Simulation summary

| Crystal | System | Theory | Remark | QCC C_Q for Zn-67 [MHz] |
|---|---|---|---|---|
| amorphous oxide with a metal composition of In:Ga:Zn = 2:1:3 | Zn atom (bonded to 4 O; 2.61 Å from the defect) (the higher in coupling of 2 such) at an O vacancy holding two H (charge +2; as one H on metal and a hydroxyl; the missing O was bonded to 3 In and 1 Zn; nearest metals In at 2.0 Å, Zn at 2.3 Å, In at 2.4 Å, In at 2.8 Å and Zn at 2.8 Å) | LAK on r²SCAN geometries | such values missed their lab check; a learned potential made the glass; the sign means little, as η is near 1 | 30.4 |